Simulation summary

When the band of the symmetric N-H stretch of weakly hydrogen-bonded NH2 bonded to Si (one mode per cell) at the reacting site before the step N-H* + SiCl4 → N-SiCl3* + HCl on β-Si₃N₄(0001) surface terminated with 6.0 NH₂ and 6.0 NH per nm² (slab model with a cell area of 1.5 nm²) is calculated with r²SCAN+rVV10 (remark: such values missed their lab check in r2SCAN+rVV10), the ν̃_harm is 3499 cm-1 and the harmonic frequency ω of the deuterated analog (D for H) is 2529 cm-1.
When the band of the bend of OH bonded to Si (mixed with the Si-O stretch of OH bonded to Si; motion of the slab's own bonds; 5 modes per cell) at the reacting site after the step O-H* + HfCl4 → O-HfCl3* + HCl on silicon (111) surface terminated with one OH group per outermost atom (slab model with a cell area of 1.2 nm²) is calculated with r²SCAN+rVV10 (remark: an idealized termination; the product may have lower forms), the intensity-weighted centroid of the harmonic frequencies is 908 cm-1.
When the band of the skeletal bend at C bonded to O and Ru (mixed with the skeletal bend at Ru bonded to seven C and O; skeletal bend at CH bonded to two C and Ru; the highest in wavenumber of 3 such; 2 modes per cell) at the reacting site before the step O-Ru(C5H5)(CO)2* + H2O → O-Ru(OH)(CO)2* + CpH (earlier: RuCpEt(CO)2 binds at O-H and loses Et as C2H6) on Q³ α-cristobalite SiO₂(101) surface (4.9 SiOH nm⁻²) (slab model with a cell area of 1.6 nm²) is calculated with DFT-PBEsol (remark: such values missed their lab check in r2SCAN+rVV10), the intensity-weighted centroid of the harmonic frequencies is 570 cm-1.
We ran rev-vdW-DF2 on the band of the Ga-O stretch of O bonded to Ga and W (mixed with the W-O stretch of O bonded to Ga and W; one mode per cell) at the reacting site after the step O-WF5* + H2O → O-WF4(OH)* + HF (earlier: WF6 binds at O-H and loses F as HF) on OH-terminated amorphous InGaZnO₄ (6.9 OH nm⁻²) (slab model with a cell area of 1.2 nm²) (remark: such values missed their lab check in r2SCAN+rVV10; one small patch, and a learned potential made the glass; the product may have lower forms; less sure, as it couples to atoms that were held) and found that its ν̃_harm is 440 cm-1.
When the band of the antisymmetric deformation of CH3 bonded to N (the lower in wavenumber of 2 such; 2 modes per cell) at the reacting site before the step SiMe3* → SiMe2* + Me* (earlier: SiMe3(NMe2) dissociates at its bond to NMe2) on clean Ru(0001) (slab model with a cell area of 1.0 nm²) is calculated with rev-vdW-DF2 (remark: such values missed their lab check in r2SCAN+rVV10), the intensity-weighted centroid of the harmonic frequencies is 1328 cm-1.
We ran PBEsol at r²SCAN's lattice on a boron dopant on a gallium site complexed with a nitrogen self-interstitial in α-gallium nitride (charge +2, Cs symmetry, local vibrational mode: the 2nd highest of 11) and found that its ν_harm is 1116 cm-1.
We ran DFT-PBEsol on the band of the bend of OH bonded to Ga (4 modes per cell) at the reacting site before the step O-H* + SiMe3(NMe2) → O-SiMe3* + HNMe2 on (110) face of GaAs whose topmost Ga atoms each carry one OH and whose topmost As atoms each carry one H (slab model with a cell area of 1.4 nm²) and found that its intensity-weighted centroid of the harmonic frequencies is 841 cm-1.
We ran RPBE at r²SCAN's lattice on an aluminum dopant on a lanthanum site complexed with a hydrogen interstitial in A-lanthanum oxide (charge -1, Cs symmetry, local vibrational mode: the 2nd highest of 7) and found that its harmonic wavenumber for a supercell of 70 lattice sites with single-k-point sampling is 885 cm-1.
We ran RPBE at r²SCAN's lattice on a hydrogen interstitial complexed with a hydrogen interstitial in 3C-silicon carbide (3C polytype, charge 0, Cs symmetry, local vibrational mode: the 3rd highest of 5, a bend or wag of H across its bond to Si) and found that its ν_harm is 1384 cm-1.
We ran RPBE at r²SCAN's lattice on a germanium dopant on a gallium site complexed with an oxygen self-interstitial in beta-gallium oxide (charge +1, at a 6-fold site of Ga and a 3-fold site of O, C1 symmetry, local vibrational mode: the only one, mainly a stretch of O-O) (remark: its lab check passed, but had no case like this) and found that its ν_harm is 1007 cm-1.
When the band of the skeletal bend at N bonded to two C and two Mo (mixed with the rock of CH3 bonded to N; symmetric Mo-N stretch of N bonded to two C and two Mo; one mode per cell) at the reacting site before the step NMe2* + H* → HNMe2 (earlier: HNMe2 dissociates at a bond to H) on clean Mo(110) (slab model with a cell area of 1.1 nm²) is calculated with r²SCAN+rVV10 (remark: such values missed their lab check in r2SCAN+rVV10), the ν̃_harm is 515 cm-1 and the harmonic frequency ω of the deuterated analog (D for H) is 440 cm-1.
When a silicon dopant on an yttrium site complexed with an oxygen self-interstitial in cubic yttrium oxide (charge -1, C1 symmetry, local vibrational mode: the 3rd highest of 5 found about its light atoms, mainly a stretch of O-Si) is calculated with DFT (r2SCAN) (remark: its lab check passed, but had no case like this), the ν_harm is 874 cm-1, the harmonic vibrational frequency with silicon-30 substituted for the defect's silicon-28 atom is 862 cm-1 and the harmonic wavenumber after ¹⁶O → ¹⁸O isotopic substitution of one oxygen atom 1.65 Å from the defect's silicon is 853 cm-1.
We ran r²SCAN+rVV10 on the band of the in-plane vibration of H bonded to three Ir (the 3rd highest in wavenumber of 3 such; one mode per cell) at the reacting site after the step SiH3* → SiH2* + H* (earlier: SiH4 dissociates at its bond to H) on clean Ir(111) (slab model with a cell area of 1.0 nm²) (remark: such values missed their lab check in r2SCAN+rVV10; one H had left the Si atom beforehand, which the equation doesn't show; the product may have lower forms) and found that its ν̃_harm is 429 cm-1 and its harmonic frequency ω of the deuterated analog (D for H) is 303 cm-1.
When an aluminum dopant on an indium site complexed with a silicon dopant on an indium site in cubic indium oxide (charge +1, C1 symmetry, local vibrational mode: the 3rd highest of 8 found about its light atoms, mainly a stretch of O-Si) is calculated with DFT (r2SCAN) (remark: its lab check passed, but had no case like this; the structure may be metastable in r2SCAN; the defect has a further local mode, which wasn't calculated), the ν_harm is 755 cm-1, the harmonic vibrational frequency with silicon-30 substituted for the defect's silicon-28 atom is 748 cm-1 and the harmonic wavenumber after ¹⁶O → ¹⁸O isotopic substitution of one oxygen atom 1.70 Å from the defect's silicon is 728 cm-1.